- ordered ZnTe0.5Se0.5 (#115): r2SCAN with spin–orbit coupling electrical conductivity per relaxation time σ/τ of the undoped material at 900 K 0.0012 ×10¹⁸ per Ω m s
- Ba3In2P4 (#15): HSE06 with spin–orbit coupling electrical conductivity per relaxation time σ/τ of the undoped material at 900 K 8.7e-05 ×10¹⁸ per Ω m s
- C7Y4 (#14): r2SCAN with spin–orbit coupling (remark: The undoped crystal's own electrons and holes change the coefficient by 10 μV/K or more up to 10¹⁹ per cm³ at 300 K, up to 10²⁰ at 600 K and up to 10²⁰ at 900 K, and the second set's often at heavier doping and lower temperature too. Those values, of which some even have their sign reversed, hang on the gap, and on giving electrons and holes the same relaxation time. r2SCAN usually makes a gap too narrow. HSE06 gives these bands a gap of 0.33 eV) electrical conductivity per relaxation time σ/τ of the undoped material in its most conductive direction at 300 K 1.2 ×10¹⁸ per Ω m s, electrical conductivity per relaxation time σ/τ of the undoped material in its most conductive direction at 600 K 4.5 ×10¹⁸ per Ω m s, electrical conductivity per relaxation time σ/τ of the undoped material in its most conductive direction at 900 K 9.1 ×10¹⁸ per Ω m s, intrinsic conductivity per relaxation time σ/τ at 300 K along the second most conductive axis 0.62 ×10¹⁸ per Ω m s, intrinsic conductivity per relaxation time σ/τ at 600 K along the second most conductive axis 2.5 ×10¹⁸ per Ω m s, intrinsic conductivity per relaxation time σ/τ at 900 K along the second most conductive axis 5.2 ×10¹⁸ per Ω m s
- Ga2SeSi (#122): HSE06 with spin–orbit coupling intrinsic a-axis conductivity normalised by the relaxation time τ at 900 K 0.00035 ×10¹⁸ per Ω m s, intrinsic electrical conductivity in the c direction divided by the relaxation time at 900 K 0.00035 ×10¹⁸ per Ω m s